Simulation summary

- amorphous InGaZnO4, O atom (bonded to 2 In, 1 Ga and 1 Zn; 3.26 Å from the defect) at an O vacancy holding one H (charge +1; as H on metal; the missing O was bonded to 3 In and 1 Ga; nearest metals In at 1.9 Å, In at 2.1 Å, Ga at 2.4 Å, In at 2.4 Å and Ga at 3.3 Å): LAK on r2SCAN geometries (remark: such values missed their lab check; a learned potential made the glass; includes a lasting rearrangement of the glass) quadrupole coupling C_Q of ¹⁷O 1.47 MHz